{"formula": "reaction in which SiF2 inserts into the bond between FH2Si and iodine", "xc": "OrbMol (a learned potential, on PBE0 structures)", "binding energy Eb of the complex [kJ/mol]": 14.87, "energy of the insertion transition state relative to the free reactants [kJ/mol]": 37.29, "reaction energy ΔE [kJ/mol]": -98.71}
{"formula": "substitutional Ga on Si site 1 (1 Ge and 3 Si neighbors) in layer 3 of the a-Ti0.33(Si,Ge)0.67/Si0.5Ge0.5 interface (sample 3)", "xc": "a tunnelling model on HSE06 + spin-orbit coupling", "log base 10 of the area-specific contact resistance in Ω cm²": -9.28}
{"formula": "a Σ5(210) grain boundary in Co with its tight atom taken out", "xc": "LDA (SIESTA, on a learned potential's structure, basis: double-ζ polarised)", "RA [fΩ m²]": 0.5184}
{"formula": "sample 2 of the Si0.5Ge0.5/amorphous Ti0.50(Si,Ge)0.50 junction with Si replaced by Se at site 4 of plane 1 (neighbour shell of 4 Ti, 1 Ge and 2 Si)", "xc": "PET-MAD (a learned potential, unrelaxed)", "segregation energy relative to the bulk [eV]": -1.41}
{"formula": "boron replacing silicon at site 2 (surrounded by 1 Zr and 4 Si) in atomic plane 2 of sample 2 of an amorphous Zr0.50Si0.50 contact on silicon", "xc": "r2SCAN (VASP, relaxed)", "segregation energy relative to the bulk [eV]": -0.683, "ΔΦBn [eV]": 0.389, "dopant-induced volume change [Å3]": -19.9}
{"formula": "Σ19(331) grain boundary in Rh with B for its roomy atom and Si for its tight atom, in a 2-fold cell", "xc": "PET-MAD (a learned potential)", "mean segregation energy ΔE_seg per point defect [eV]": -0.148, "grain boundary excess energy [J/m^2]": 1.06, "volume expansion per unit boundary area [Å]": 0.860}
{"formula": "Tl hopping along O-Si⁴⁺-O at a Si(001)/SiO2 interface, model A (around 27: Si-O-Si 148° and 154°)", "xc": "PET-MAD (a learned potential)", "energy change ΔE of the diffusion jump [eV]": 0.0371, "migration barrier [eV]": 0.93}
{"formula": "S in a void of the film (site 1, with 2 Ti and 3 Si as neighbours) at a contact of amorphous Ti0.50Si0.50 on Si, sample 11", "xc": "r2SCAN (VASP, relaxed)", "segregation energy relative to the bulk [eV]": -2.22, "ΔΦBn [eV]": -0.0526, "dopant-induced volume change [Å3]": 11.5}
{"formula": "(20-21) grain boundary in ruthenium with oxygen occupying interstitial position 1", "xc": "r2SCAN", "mean segregation energy ΔE_seg per point defect [eV]": -1.24, "grain boundary excess energy [J/m^2]": 0.186, "volume expansion per unit boundary area [Å]": 0.386, "RA [fΩ m²]": 0.823}
{"formula": "substitutional Al on Si site 4 of plane 3, with 4 Si nearest neighbors, in sample 17 of an amorphous Ti0.50Si0.50 contact to Si", "xc": "PET-MAD (a learned potential, unrelaxed)", "segregation energy relative to the bulk [eV]": -0.751}
{"formula": "gas-phase H2(H3C)Si–OSi(OH)3", "xc": "ωB97M-V (PySCF, basis: jun-cc-pV(Q+d)Z)", "bond energy E(Si–O) [eV]": 5.856, "reaction energy with atomic fluorine [eV]": -0.808}
{"formula": "C hopping along C(for Si³⁺)-C(for O)-C(for Si⁴⁺) at a Si(111)/SiO2 interface, model A (across 40: Si-O-Si 159°)", "xc": "r2SCAN (VASP, on a learned potential's structure)", "energy change ΔE of the diffusion jump [eV]": 0.00140, "migration barrier [eV]": 4.18}